Calculated properties

monoclinic HfO2, substitutional Nb impurity at the Hf site paired with the O vacancy, charge -1, spin 1, on the O site with 4 Hf at a mean 2.20 Å, about C1 symmetry, nucleus: O with 3 Hf at 2.14 to 2.17 Å and 1 Nb at 2.24 Å, 2.24 Å from the atom with the most spin by DD-PBE0 on HSE06 geometries => isotropic ¹⁷O hyperfine coupling a 0.87 MHz, axial ¹⁷O hyperfine coupling b (A∥ = a + 2b) 1.87 MHz, net spin on the atom (in its Voronoi cell) 0.065 electrons
three-step thermal ALD cycle Ru(dmpd)2 → O3 → H2 depositing Ru on Ru(10-15), doses: 10 Pa for 2 s then 100 Pa for 10 s then 100 Pa for 10 s, with 5 s purges, dmpd: 2,4-dimethylpentadienyl by a mean-field microkinetic model on r²SCAN+rVV10//rev-vdW-DF2 (worse than guessing on published processes) (remark: this model missed its lab check; every site acts as a step edge in the model; the precursor already loosens a ligand as it lands; the model has no sink for the precursor's carbon, so any that stays limits growth; no sign that the precursor is stable; the window has gaps) => highest temperature of the ALD window (scanned from 50 to 400 °C) 400 °C
amorphous Ga-Zn oxide (Ga:Zn = 1:1), O atom (bonded to 3 Ga; 3.03 Å from the defect) at interstitial H (charge -1; as H on metal; nearest metals Zn at 1.7 Å, Zn at 1.8 Å, Ga at 3.0 Å, Ga at 3.1 Å and Ga at 3.1 Å) by r2SCAN (remark: not checked against measurements; a learned potential made the glass; usually not the lowest form at this charge; without the cell's charged background, about 0.2 eV higher per unit of positive charge; with the core hole its sign may differ) => initial-state O 1s binding-energy shift (relative to its element's mean in the defect-free film) 0.45 eV, initial-state O 1s binding-energy shift (relative to the same atom without the defect) -0.05 eV
the reaction Ir(MeCp)(cod)* → Ir(cyclo[C(CH2)CHCHCHCH])(cod)* + H* on Ir(211) precovered with 1.1 (MeCp) per nm², 1.82 nm² cell, cod: 1,5-cyclooctadiene by harmonic transition-state theory on rev-vdW-DF2 (remark: this method missed its lab check on clean surfaces' barriers; an adsorbate's ring lies on the surface, and has nearly left its metal; may be too fast, as any rise to the separated fragments isn't counted) => log10 of the forward rate constant in s⁻¹ (200 °C) 10.9, log10 of the forward rate constant in s⁻¹ (300 °C) 11.2, log10 of the forward rate constant in s⁻¹ (400 °C) 11.4
amorphous In-Zn oxide (In:Zn = 1:1), In atom (bonded to 5 O; 2.59 Å from the defect) at interstitial H (charge +1; as a hydroxyl; nearest metals Zn at 2.3 Å, Zn at 2.3 Å, Zn at 2.6 Å, In at 2.6 Å and In at 2.8 Å) by LAK on r²SCAN geometries (remark: such values missed their lab check, which had only other elements; a learned potential made the glass) => quadrupole coupling C_Q of ¹¹⁵In -266 MHz
Pb adatom on free-standing single-layer hexagonal BN with a four-atom vacancy (one N plus its three nearest neighbours) whose 6 rim atoms are singly H-terminated by HSE06+rVV10 on r²SCAN+rVV10 geometries (remark: the same calculation in r2SCAN+rVV10 missed its lab check) => binding energy (at its deepest site, against the free atom, positive if bound) 0.62 eV, energy relative to the free atom (at the transition state for passing through) 1.31 eV, energy relative to an adatom on the pristine sheet (at its deepest site) -0.12 eV, energy relative to an adatom on the pristine sheet (at the transition state for passing through) 1.82 eV
hexagonal TaN (P-6m2, No. 187), cleavage along a (10-10) plane doped with P at N sites, WC-type structure, 2.95 P per nm² or 1 per 4 primitive cells of the plane, neutral cell, cut between atomic planes 1.70 Å apart, with N outermost on one side and Ta on the other, with P in the crystal before cleaving by r2SCAN (remark: r2SCAN probably overstates the clean faces' magnetism) => Bader charge of P -1.28 e, shortest P-Ta distance 2.33 Å, expansion normal to the sheet 0.16 Å
cubic Y2O3, substitutional N impurity at the O site paired with the Y vacancy, charge -3, spin 1/2, on the Y site with 6 O at a mean 2.28 Å, about C1 symmetry, nucleus: Y with 1 N at 2.23 Å and 5 O at 2.23 to 2.43 Å, 2.23 Å from the atom with the most spin by PBEsol on HSE06 geometries (remark: the isotropic part lacks core polarization) => isotropic ⁸⁹Y hyperfine coupling a 9.06 MHz, axial ⁸⁹Y hyperfine coupling b (A∥ = a + 2b) -0.54 MHz
cubic diamond (C), substitutional O dopant, spin state with total moment 1 μB for defect charge +1 and 0 μB for defect charge 0 by r2SCAN (remark: the spin is unsure; may be a broken-symmetry spin state; such energies were too low in their lab check) => vertical emission energy if radiative (electron capture at charge +1) 2.00 eV, vertical photoionization energy (electron release from charge 0) 3.41 eV, vertical emission energy if radiative (hole capture at charge 0) 0.95 eV, vertical photoionization energy (hole release from charge +1) 2.35 eV
amorphous In-Zn oxide (In:Zn = 2:1), In atom (with a share of the trapped electrons; neighbours O at 2.20, 2.22, 2.23 and 2.40 Å; nearest metal In at 2.94 Å; 3.37 Å from the defect) at interstitial H (charge -1; as a hydroxyl; nearest metals In at 2.4 Å, In at 2.7 Å, In at 2.7 Å, In at 3.3 Å and In at 3.4 Å) by LAK ΔSCF on r²SCAN geometries (remark: not checked against measurements; a learned potential made the glass; it may ionize in a larger cell; metals trap two of the electrons, and in HSE06 such forms are almost never as stable as charge +1; without the cell's charged background, about 0.2 eV higher per unit of positive charge) => core-level In 3d binding-energy shift (relative to its element's mean in the defect-free film) -0.37 eV
InP, substitutional Os impurity at the In site, spin state with total moment 0 μB for defect charge +1 and 1 μB for defect charge 0 by r²SCAN + one-dimensional multiphonon theory with HSE06 coupling (remark: from an extrapolated curve; other routes probably dominate; such values missed their lab check badly, and real capture can be far faster) => direct multiphonon capture cross-section at 300 K (electron capture at charge +1) 4.5e-16 cm²
F at the [1-10]-tilt Σ11 (332) symmetric grain boundary in fcc Cu, on Cu sites, solute coverage 3.34 atoms/nm² by r²SCAN + Landauer transport (remark: this method missed its lab check on pure metals' clean boundaries; the solute changed the boundary's structure; may not be converged) => specific resistance added to the clean boundary's 0.318 fΩ m², specific resistance 0.501 fΩ m², mean electron reflection probability 36.0 %, Landauer conductance per area 0.7188 ×10¹⁵ S/m²